CaCl2-type germanium dioxide (space group Pnnm), at a pressure of 4.5 GPa | GGA-PBEsol | lowest optical phonon frequency at Γ (imaginary shown as negative): 139.0 cm⁻¹
ZrGa2-type Al$_2$Ti | HSE | lowest optical phonon frequency at Γ (imaginary shown as negative): 223.8 cm⁻¹
NbZrHfN$_3$ (space group P$\bar{6}$m2) | GGA-PBEsol | E$_f$: -1.66 eV per atom
GaRu$_3$NbTi (space group Amm2), +3% strain applied along the [001] axis | r2SCAN+D3(BJ)-ATM | electronic density of states near the Fermi level (within about 0.2 eV): 0.172 states/eV per atom | E$_{strain}$: 11.05 meV atom⁻¹ | σ (uniaxial, tension positive): 8.109 GPa